Computed values

Task: estimate the DD-r2SCAN result for N_C-N_C in 4H-SiC (P6₃mc) (most favourable atomic arrangement for each defect charge) (remark: the pair may not be bound; not checked against measurements).
Answer: lowest principal value of the elastic dipole tensor for q = +1, E_F = E_VBM (positive = expansive) -12.3 eV, middle principal elastic dipole moment at charge +1, Fermi level at VBM (sign convention: positive expands the crystal) -7.2 eV and highest principal component of the elastic dipole tensor, P_max (charge state +1, Fermi level at the valence band maximum, positive for expansion of the host) -0.7 eV